First-principles data

Ga2O3 in the amorphous phase, O atom (bonded to 3 Ga; to 2 Ga without the defect; 3.02 Å from the defect) at interstitial H (charge +1; as a hydroxyl; nearest metals Ga at 2.4 Å, Ga at 2.5 Å, Ga at 2.8 Å, Ga at 3.0 Å and Ga at 3.1 Å) by DFT (r2SCAN) (remark: not checked against measurements; a learned potential made the glass; includes a lasting rearrangement of the glass; without the cell's charged background, about 0.2 eV higher per unit of positive charge; with the core hole its sign may differ) → initial-state O 1s binding-energy shift (relative to its element's mean in the defect-free film) 0.58 eV, initial-state O 1s binding-energy shift (relative to the same atom without the defect) 0.94 eV
non-crystalline In–Ga–Zn oxide with [In]:[Ga]:[Zn] = 1:4:1, O atom (bonded to 2 In and 2 Ga; 2.75 Å from the defect) at an O vacancy (charge 0; the missing O was bonded to 1 In and 3 Ga; nearest metals Ga at 1.5 Å, Ga at 2.0 Å, Ga at 2.4 Å, In at 2.5 Å and Ga at 3.2 Å) by DFT (r2SCAN) (remark: not checked against measurements; a learned potential made the glass; with the core hole its sign may differ) → initial-state O 1s binding-energy shift (relative to its element's mean in the defect-free film) -0.18 eV, initial-state O 1s binding-energy shift (relative to the same atom without the defect) 0.19 eV
amorphous In-Ga-O with In:Ga = 1:1, O atom (bonded to 1 In and 2 Ga; to 1 In and 3 Ga without the defect; 2.12 Å from the defect) at an O vacancy (charge +2; the missing O was bonded to 2 In and 1 Ga; nearest metals In at 1.9 Å, In at 2.3 Å, Ga at 2.6 Å, Ga at 3.1 Å and In at 3.2 Å) by DFT (r2SCAN) (remark: not checked against measurements; a learned potential made the glass; without the cell's charged background, about 0.2 eV higher per unit of positive charge; with the core hole its sign may differ) → initial-state O 1s binding-energy shift (relative to its element's mean in the defect-free film) -0.01 eV, initial-state O 1s binding-energy shift (relative to the same atom without the defect) 0.17 eV
amorphous In-Zn-O with In:Zn = 1:2, O atom (bonded to 1 In and 3 Zn; 3.56 Å from the defect) at an O vacancy holding one H (charge +1; as H on metal; the missing O was bonded to 4 Zn; nearest metals Zn at 1.9 Å, Zn at 1.9 Å, Zn at 2.0 Å, Zn at 2.5 Å and Zn at 3.5 Å) by DFT (r2SCAN) (remark: not checked against measurements; a learned potential made the glass; without the cell's charged background, about 0.2 eV higher per unit of positive charge; with the core hole its sign may differ) → initial-state O 1s binding-energy shift (relative to its element's mean in the defect-free film) 0.16 eV, initial-state O 1s binding-energy shift (relative to the same atom without the defect) -0.06 eV
amorphous In-Zn-O with In:Zn = 1:3, O atom (bonded to 1 In and 3 Zn; 3.25 Å from the defect) (the lower in shift of 2 such) at an O vacancy holding one H (charge +1; as H on metal; the missing O was bonded to 1 In and 3 Zn; nearest metals Zn at 2.0 Å, Zn at 2.1 Å, In at 2.4 Å, Zn at 2.8 Å and Zn at 3.4 Å) by DFT (r2SCAN) (remark: not checked against measurements; a learned potential made the glass; without the cell's charged background, about 0.2 eV higher per unit of positive charge; with the core hole its sign may differ) → initial-state O 1s binding-energy shift (relative to its element's mean in the defect-free film) 0.20 eV, initial-state O 1s binding-energy shift (relative to the same atom without the defect) -0.02 eV
amorphous In-Ga-Zn oxide (In:Ga:Zn = 10:1:1), O atom (bonded to 2 In and 1 Ga; 3.40 Å from the defect) at an O vacancy (charge +2; the missing O was bonded to 2 In and 1 Zn; nearest metals Zn at 1.7 Å, In at 2.5 Å, In at 2.6 Å, In at 3.4 Å and In at 3.5 Å) by DFT (r2SCAN) (remark: not checked against measurements; a learned potential made the glass; without the cell's charged background, about 0.2 eV higher per unit of positive charge; with the core hole its sign may differ) → initial-state O 1s binding-energy shift (relative to its element's mean in the defect-free film) -0.03 eV, initial-state O 1s binding-energy shift (relative to the same atom without the defect) 0.33 eV
amorphous In-Zn oxide (In:Zn = 1:5), O atom (bonded to 1 In and 3 Zn; 2.59 Å from the defect) at interstitial H (charge -1; as H on metal; nearest metals Zn at 1.7 Å, In at 1.9 Å, In at 2.8 Å, Zn at 2.8 Å and Zn at 2.9 Å) by DFT (r2SCAN) (remark: not checked against measurements; a learned potential made the glass; usually not the lowest form at this charge; without the cell's charged background, about 0.2 eV higher per unit of positive charge; with the core hole its sign may differ) → initial-state O 1s binding-energy shift (relative to its element's mean in the defect-free film) -0.64 eV, initial-state O 1s binding-energy shift (relative to the same atom without the defect) 0.01 eV
non-crystalline In–Ga–Zn oxide with [In]:[Ga]:[Zn] = 3:1:1, O atom (bonded to 3 In and 1 Zn; 3.15 Å from the defect) at an O vacancy holding one H (charge +1; as H on metal; the missing O was bonded to 2 In and 2 Zn; nearest metals Zn at 1.7 Å, Zn at 1.8 Å, In at 2.5 Å, In at 2.7 Å and Zn at 3.6 Å) by DFT (r2SCAN) (remark: not checked against measurements; a learned potential made the glass; without the cell's charged background, about 0.2 eV higher per unit of positive charge; with the core hole its sign may differ) → initial-state O 1s binding-energy shift (relative to its element's mean in the defect-free film) -0.01 eV, initial-state O 1s binding-energy shift (relative to the same atom without the defect) 0.10 eV